When Pt at an interstitial site in 4H-silicon carbide (4H polytype, neutral charge state, defect concentration 1 × 10²⁰ cm⁻³, directionally averaged) is calculated with PBEsol (partly with r2SCAN force constants) + T-matrix and Boltzmann transport (remark: the same calculation in r2SCAN missed its lab check; from a small supercell, whose images affect the defect strongly), the relative decrease in lattice thermal conductivity κL at room temperature is 79 % and the increase in thermal resistivity at room temperature is 8.6 m K/kW.

When Ru at an interstitial site in diamond cubic silicon (neutral defect with 2 unpaired electrons, concentration 1 × 10²⁰ cm⁻³) is calculated with HSE06 (partly with r2SCAN force constants) + T-matrix and Boltzmann transport (remark: the same calculation in r2SCAN missed its lab check; leaves out scattering by the defect's spin or reorientation; from a small supercell, whose images affect the defect strongly), the relative decrease in lattice thermal conductivity κL at room temperature is 58 % and the increase in thermal resistivity at room temperature is 8.0 m K/kW.

We ran HSE06 (partly with r2SCAN force constants) + T-matrix and Boltzmann transport on C replacing O in monoclinic zirconia (three-coordinate oxygen site, charge state -2, defect density 1 × 10^20 cm^-3, without electron-phonon scattering, orientationally averaged) (remark: the same calculation in r2SCAN missed its lab check on dopants that give free carriers; the defect's scattering is probably a little low; the host's anharmonic force constants fit less well than usual) and found that its relative decrease in lattice thermal conductivity κL at room temperature is 14 % and its increase in thermal resistivity at room temperature is 15 m K/kW.

We ran HSE06 (partly with r2SCAN force constants) + T-matrix and Boltzmann transport on Cd replacing Ga in β-gallium oxide (1×10²⁰ defects per cm³ on octahedral gallium sites, each of charge -1, ignoring scattering by free electrons and holes, mean over crystal directions) (remark: the same calculation in r2SCAN missed its lab check on dopants that give free carriers; the defect's scattering is probably a little low; probably a little high, from the phonon mesh) and found that its relative decrease in lattice thermal conductivity κL at room temperature is 16 % and its increase in thermal resistivity at room temperature is 11 m K/kW.

When Mn on Al's site in AlSb (space group F-43m) (charge -1, 5 unpaired electrons, no free-carrier scattering, 1e20 defects/cm³) is calculated with PBEsol (partly with r2SCAN force constants) + T-matrix and Boltzmann transport (remark: the same calculation in r2SCAN missed its lab check on dopants that give free carriers; the defect's scattering is probably a little low; leaves out scattering by the defect's spin or reorientation), the relative decrease in lattice thermal conductivity κL at room temperature is 41 % and the increase in thermal resistivity at room temperature is 17 m K/kW.

When F at an interstitial site in diamond (carbon) (net charge -1 per defect, number density 1 x 10^20/cm^3, scattering by free charge carriers excluded) is calculated with r2SCAN + T-matrix and Boltzmann transport (remark: this method missed its lab check on dopants that give free carriers; may not be converged in the phonon mesh; rough, as an atom is too loosely held to be harmonic), the relative decrease in lattice thermal conductivity κL at room temperature is 62 % and the increase in thermal resistivity at room temperature is 0.71 m K/kW.

When H at an interstitial site in cubic gallium antimonide (net charge -1 per defect, number density 1 x 10^20/cm^3, scattering by free charge carriers excluded) is calculated with PBEsol (partly with r2SCAN force constants) + T-matrix and Boltzmann transport (remark: the same calculation in r2SCAN missed its lab check on dopants that give free carriers; the defect's scattering is probably a little low; from a small supercell, whose images affect the defect strongly; the host's gap nearly or wholly closes in this functional), the relative decrease in lattice thermal conductivity κL at room temperature is 50 % and the increase in thermal resistivity at room temperature is 34 m K/kW.

When Ir replacing Ge in zinc-blende GeSi (ordered model, charge q = 0, spin moment 1 μB per defect, n_def = 1×10²⁰ cm⁻³) is calculated with HSE06 (partly with r2SCAN force constants) + T-matrix and Boltzmann transport (remark: the same calculation in r2SCAN missed its lab check; leaves out scattering by the defect's spin or reorientation; from a small supercell, whose images affect the defect strongly; the real, disordered material conducts heat much less well), the relative decrease in lattice thermal conductivity κL at room temperature is 78 % and the increase in thermal resistivity at room temperature is 27 m K/kW.

We ran PBEsol (partly with r2SCAN force constants) + T-matrix and Boltzmann transport on Si replacing N in wurtzite gallium nitride (charge state 0, 1 unpaired electron, defect density 1e20 cm⁻³, isotropic average) (remark: the same calculation in r2SCAN missed its lab check; leaves out scattering by the defect's spin or reorientation; the change in the bonds probably reaches beyond the atoms calculated; from a small supercell, whose images affect the defect strongly) and found that its relative decrease in lattice thermal conductivity κL at room temperature is 66 % and its increase in thermal resistivity at room temperature is 8.7 m K/kW.

We ran HSE06 (partly with r2SCAN force constants) + T-matrix and Boltzmann transport on a substitutional Te impurity in alpha-germanium (charge q = 0, n_def = 1×10²⁰ cm⁻³) (remark: the same calculation in r2SCAN missed its lab check; from a small supercell, whose images affect the defect strongly; the force constants are rough) and found that its relative decrease in lattice thermal conductivity κL at room temperature is 40 % and its increase in thermal resistivity at room temperature is 10 m K/kW.

When As replacing Zn in zinc telluride (ZnTe) (space group F-43m) (net charge +1 per defect, number density 1 x 10^20/cm^3, scattering by free charge carriers excluded) is calculated with r2SCAN + T-matrix and Boltzmann transport (remark: this method missed its lab check on dopants that give free carriers; the defect's scattering is probably a little low), the relative decrease in lattice thermal conductivity κL at room temperature is 51 % and the increase in thermal resistivity at room temperature is 58 m K/kW.

We ran PBEsol (partly with r2SCAN force constants) + T-matrix and Boltzmann transport on F at an interstitial site in alpha-alumina (space group R-3c) (q = +1, defect density 1×10²⁰ cm⁻³, without phonon-carrier scattering, orientational average) (remark: the same calculation in r2SCAN missed its lab check on dopants that give free carriers; the defect's scattering is probably a little low; may not be converged in the phonon mesh) and found that its relative decrease in lattice thermal conductivity κL at room temperature is 24 % and its increase in thermal resistivity at room temperature is 8.5 m K/kW.

When As at an interstitial site in 2H-aluminum nitride (charge state 0, 1 unpaired electron, defect density 1e20 cm⁻³, isotropic average) is calculated with r2SCAN + T-matrix and Boltzmann transport (remark: this method missed its lab check; leaves out scattering by the defect's spin or reorientation), the relative decrease in lattice thermal conductivity κL at room temperature is 71 % and the increase in thermal resistivity at room temperature is 7.0 m K/kW.

We ran r2SCAN + T-matrix and Boltzmann transport on Se replacing O in m-hafnium oxide (direction-averaged, with 1 × 10²⁰ cm⁻³ of neutral defects on threefold O sites, Se in a relaxed off-centre position) (remark: this method missed its lab check; the host's anharmonic force constants fit less well than usual) and found that its relative decrease in lattice thermal conductivity κL at room temperature is 21 % and its increase in thermal resistivity at room temperature is 20 m K/kW.